Computed values

HSE06 hybrid DFT run on Cs₂PdC₂O₆ (C2/m) finished: calculated least direct gap = 2.75 eV, calculated band gap with spin-orbit coupling = 2.75 eV
r2SCAN+rVV10 shifted to the HSE06 gap run on C₁₁H₉BrN₄S (Pc) finished: refractive index at long wavelengths = 1.88, electronic permittivity = 3.54, refractive index at 589 nm = 1.96, birefringence at long wavelengths = 0.522, birefringence at 589 nm = 0.624, Abbe number = 14